DFT results

r2SCAN meta-GGA gives an In atom (bonded to 5 O; 3.74 Å from the defect) at interstitial H (charge -1; as a hydroxyl; nearest metals Ga at 2.5 Å, Ga at 2.7 Å, In at 2.7 Å, Zn at 2.7 Å and Ga at 2.8 Å) in a-InGaZnO4 (remark: such values missed their lab check, which had only other elements; a learned potential made the glass; it may ionize in a larger cell; metals trap two of the electrons, and in HSE06 such forms are almost never as stable as charge +1; includes a lasting rearrangement of the glass; the sign means little, as η is near 1) a ¹¹⁵In NQCC (C_Q) of 154 MHz and a quadrupolar asymmetry of 0.99.